Compound & Functional & Remark & Result \\
\hline
tetragonal AgAlSe2 (101)/h-YInO3 (10-10) interface & r2SCAN+rVV10 with HSE06 band edges & - & VBO (AgAlSe2 − YInO3) 1.83 eV; CBO (AgAlSe2 − YInO3) 0.57 eV \\
P4bm Ba2TiSi2O8(100) on P63/mmc WSe2(0001) & r2SCAN+rVV10 with HSE06 band edges & - & VBO (Ba2TiSi2O8 − WSe2) -2.77 eV; CBO (Ba2TiSi2O8 − WSe2) 1.67 eV \\
cubic ZnSe (110)/tetragonal AlInAs2 (100) [zincblende (110)] interface, fit 3 & r2SCAN+rVV10 with HSE06 band edges & this method missed its lab check & VBO (ZnSe − AlInAs2) -0.80 eV; CBO (ZnSe − AlInAs2) 0.14 eV \\
cubic ScNiSb (110)/orthorhombic Y3TaO7 (100) interface & r2SCAN+rVV10 with HSE06 band edges & - & VBO (ScNiSb − Y3TaO7) 3.91 eV; CBO (ScNiSb − Y3TaO7) -0.79 eV \\
Cmcm SnSe(010) on R-3m RbNdSe2(10-11) & r2SCAN+rVV10 with HSE06 band edges & 4f levels left out & VBO (SnSe − RbNdSe2) 1.48 eV; CBO (SnSe − RbNdSe2) -0.54 eV \\
cubic BaZrO3 (100)/hexagonal CdS (10-10) interface & r2SCAN+rVV10 with HSE06 band edges & - & VBO (BaZrO3 − CdS) -0.92 eV; CBO (BaZrO3 − CdS) 1.57 eV \\
cubic CuBr (110)/cubic SiGe (110) interface, fit 2 & r2SCAN+rVV10 with HSE06 band edges & this method missed its lab check & VBO (CuBr − SiGe) -0.53 eV; CBO (CuBr − SiGe) 0.64 eV \\
F-43m AlAs(110) on P-3m1 BaMg2As2(0001) & r2SCAN+rVV10 with HSE06 band edges & - & VBO (AlAs − BaMg2As2) 0.06 eV; CBO (AlAs − BaMg2As2) 0.47 eV \\
rock-salt NdN (100)/tetragonal Ba2SnO4 (001) interface & r2SCAN+rVV10 with HSE06 band edges & 4f levels left out & VBO (NdN − Ba2SnO4) 2.43 eV; CBO (NdN − Ba2SnO4) -1.50 eV \\
Pa-3 PtP2(110) on F-43m TbNiSb(110) & r2SCAN+rVV10 with HSE06 band edges & 4f levels left out & VBO (PtP2 − TbNiSb) -0.59 eV; CBO (PtP2 − TbNiSb) 0.72 eV \\
P-3m1 AgScSe2(10-10) on Fd-3m C(111) & r2SCAN+rVV10 with HSE06 band edges & - & VBO (AgScSe2 − C) 1.29 eV; CBO (AgScSe2 − C) -2.66 eV \\
hexagonal MoTe2 (0001)/SiC (111)B (F-43m) interface & r2SCAN+rVV10 with HSE06 band edges & - & VBO (MoTe2 − SiC) 0.07 eV; CBO (MoTe2 − SiC) -0.94 eV \\